hexagonal Ba1 Ir1 (space group #194) was studied in r2SCAN+rVV10, where its ε″ (interband, 0.5 eV) equals 5.3, its ε″ (interband, 0.75 eV) equals 8.6, its ε″ (interband, 1 eV) equals 15, its ε″ (interband, 1.25 eV) equals 15, its ε″ (interband, 1.5 eV) equals 18 and its ε″ (interband, 2 eV) equals 9.7. tetragonal Bi2 O4 Pd1 (space group #108) was studied in DFT-r2SCAN, where its ε″ (interband, 0.5 eV) equals 0.01, its ε″ (interband, 0.75 eV) equals 0.62, its ε″ (interband, 1 eV) equals 1.2, its ε″ (interband, 1.25 eV) equals 1.6, its ε″ (interband, 1.5 eV) equals 1.8 and its ε″ (interband, 2 eV) equals 1.8.